Computed values

- YIrGa [Pnma, No. 62]: r2SCAN+SOC density of states within about 0.4 eV of the Fermi level 0.551 states/eV per atom
- Mn₅Co₃ [Cmmm, No. 65], neutral cobalt-on-manganese antisite (site 3 of 3), supercell size: 32 atoms: DFT-PBEsol (remark: doubtful) density of states within about 0.4 eV of the Fermi level 0.993 states/eV per atom, spin polarisation near the Fermi level -13.69 %, net spin moment of the cell 3.84 μB, largest spin moment on one atom 1.944 μB
- VMoSi₄ [Cmme, No. 67]: DFT-r2SCAN density of states within about 0.4 eV of the Fermi level 0.301 states/eV per atom, Young's modulus (Hill average) 380.8 GPa
- NbRhPtCu [I4̄m2, No. 119], palladium at the rhodium position, on 1 of 8 sublattice sites: DFT-HSE06 density of states within about 0.4 eV of the Fermi level 0.321 states/eV per atom
- ZrTiMo2C4 [P-1]: optPBE-vdW density of states within about 0.4 eV of the Fermi level 0.349 states/eV per atom
- Ir (iridium), silver on a lattice site, dopant: Ag, 1.85%: MS-B86bl density of states within about 0.4 eV of the Fermi level 0.878 states/eV per atom
- MgRhCo₂C [P4/mmm, No. 123]: HISS (remark: doubtful: the run may have ended in a false, metastable or unconverged electronic or spin state) density of states within about 0.4 eV of the Fermi level 0.232 states/eV per atom, spin polarisation near the Fermi level 2.35 %, largest spin moment on one atom 1.833 μB
- V₁₅Co [Cmmm, No. 65], manganese at the vanadium position (site 2 of 7), dopant: Mn, 3.33%: DFT-r2SCAN density of states within about 0.4 eV of the Fermi level 1.326 states/eV per atom
- Ti₄Mo₃Al₉ [P4/mmm, No. 123]: vdW-DF-cx density of states within about 0.4 eV of the Fermi level 0.654 states/eV per atom
- Zr₂NiAl₈ [P4/mmm, No. 123], neutral vacancy on the aluminum sublattice (site 3 of 3), supercell size: 44 atoms: r2SCAN+rVV10 density of states within about 0.4 eV of the Fermi level 0.345 states/eV per atom
- SrMg₇Al₅ [Cm, No. 8]: rSCAN density of states within about 0.4 eV of the Fermi level 0.369 states/eV per atom
- Sn₂HgS₃ [I4/mmm, No. 139]: r2SCAN+SOC density of states within about 0.4 eV of the Fermi level 0.269 states/eV per atom
- C15 NbCo₂ [Fd3̄m, No. 227], chromium at the cobalt position, on 1 of 16 sublattice sites: optB88-vdW density of states within about 0.4 eV of the Fermi level 1.486 states/eV per atom
- Sr₂Pd₄CuGa₃ [P4̄m2, No. 115], zinc at the palladium position (site 1 of 3), dopant: Zn, 12.5%: DFT-r2SCAN density of states within about 0.4 eV of the Fermi level 0.433 states/eV per atom
- TiTaMo₂Al₈ [Imm2, No. 44]: DFT-r2SCAN density of states within about 0.4 eV of the Fermi level 0.564 states/eV per atom
- Pd₈GaGe₂ [Immm, No. 71], cadmium at the palladium position (next to 2 Ga, 2 Ge and 7 Pd), dopant: Cd, 12.5%: DFT-r2SCAN density of states within about 0.4 eV of the Fermi level 0.283 states/eV per atom